Simulation summary

a single Fe adatom on Zr(0001) by GGA-PBEsol (remark: functionals disagree on its spin) -> distance to the nearest Zr atom (at the easiest hop's saddle) 2.27 Å, height above the clean surface's outermost atom (at the easiest hop's saddle) 1.54 Å, magnitude of its Hirshfeld spin moment (at the easiest hop's saddle) 0.00 μB